First-principles data

With B3LYP-D4/C-PCM with no outer waters, we obtain for [Ti(C<sub>6</sub>H<sub>4</sub>O<sub>2</sub>)(H<sub>2</sub>O)<sub>4</sub>]⁺ in aqueous solution (octahedral, doublet, ligand bound by 2 phenolic O; ligand, in any protonation state: catecholate) a phenolic O–Ti bond distance of 1.963 Å, a d<sub>min</sub>(Ti–OH2) of 2.115 Å and a maximum Ti–O(water) bond length of 2.143 Å.